Simulation summary

When the (010) surface of Cu4NiCo (space group Cm, monoclinic) (7.4 Å thin film) is calculated with DFT-HSE06 (remark: doubtful: it includes the strain energy of another functional's geometry), the surface energy γ is 1.6 J/m2. When P_{O} in ZnSrC2O6 (space group R-3, rhombohedral) (1 out of 24) is calculated with DFT-PBEsol, the total magnetization of the cell is 1 μ_B and the largest single-site spin moment (m_max) is 0.235 μ_B. We ran PET-OMat-S (machine-learned potential) on the (11-20) surface of InSc4C2S (space group P-6m2, hexagonal) (5.0 Å thin film) and found that its surface energy γ is 1.5 J/m2. When Ge substituting for Si (3-fold site) in Ca2RuSi2 (space group C2/m) (1 in 12) is calculated with HISS, the density of states N(E) averaged over approximately E_F ± 0.4 eV is 0.364 states/eV per atom. We ran WC on LaYPt2 (space group Amm2) and found that its density of states N(E) averaged over approximately E_F ± 0.2 eV is 0.675 states/eV per atom and its average Fermi velocity is 4.787 10⁵ m/s. When a sheet of Sn2Te3 (space group R-3m, rhombohedral) (2-layer slab) is calculated with rVV10 (remark: doubtful), the density of states N(E) averaged over approximately E_F ± 0.2 eV is 0.602 states/eV per atom. When a neutral Sc-on-Au antisite in ScPdAuAg (space group I-4m2) (32-atom cell) is calculated with BEEF-vdW, the density of states N(E) averaged over approximately E_F ± 0.4 eV is 0.491 states/eV per atom. We ran DFT-PBEsol on a neutral La vacancy in La2WO6 (space group P21/c) (36-atom cell, from the pure elements) and found that its formation energy E_f is 12.7 eV. When Ti_{Zr}× in ordered Zr0.4Ti0.6C (space group R-3m, rhombohedral) (40-atom supercell) is calculated with HISS, the density of states N(E) averaged over approximately E_F ± 0.4 eV is 0.090 states/eV per atom. When the (101) surface of ZnNiTi4 (space group P4/mmm, tetragonal) (11.4 Å thin film) is calculated with DFT-r2SCAN, the density of states N(E) averaged over approximately E_F ± 0.2 eV is 0.838 states/eV per atom. We ran TASK on a neutral Sc vacancy (site 2 of 2) in YScN2 (space group Pmmm) (24-atom cell) (remark: doubtful: the moment doesn't fit the electron count, so bands are partly filled on this k-mesh) and found that its total magnetization of the cell is 2.824 μ_B and its largest single-site spin moment (m_max) is 0.378 μ_B. We ran DFT-PBEsol on Co2RhRb2S4 (space group Fmmm, orthorhombic) (remark: without LO-TO splitting) and found that its highest Γ-point phonon frequency is 398 cm⁻¹. We ran PBEsol+U on the (11-20) surface of CuMgAs (space group P63mc, hexagonal) (8.2 Å thin film) (remark: doubtful: it includes the strain energy of another functional's geometry) and found that its surface energy γ is 0.9 J/m2. We ran PBEsol+SOC on NiYb2BaO5 (space group Immm, orthorhombic) (remark: 4f moments left out) and found that its density of states N(E) averaged over approximately E_F ± 0.2 eV is 0.294 states/eV per atom, its largest single-site spin moment (m_max) is 0.870 μ_B and its maximum absolute m_orb over all atomic sites is 0.074 μ_B. We ran DFT-HSE06 on the (001) surface of MgYPd (space group Pnma) (8.6 Å film) and found that its E_vac − E_F is 3.0 eV. When Ti5S4 (space group I4/m, tetragonal) is calculated with DFT-PBEsol, the volume per atom is 16 A^3/atom.